DFT results

At the HSE06 level, a fluorine-for-tellurium substitution in Ga4GeSb2Te (#121) shows a charge-state transition level (+1/-1) referenced to the VBM of 0.61 eV and a charge-state transition level (+1/-1) under the CBM of 0.30 eV.
According to r2SCAN with HSE06 band edges, Al on Ge's site in Hf3GeO8 (I-42m) (in the growth that favours it most) has a formation energy E_f of the defect with charge 0 for a Fermi level at the top of the valence band of 2.12 eV and a formation energy E_f of the defect with charge -1 for a Fermi level at the top of the valence band of 3.00 eV.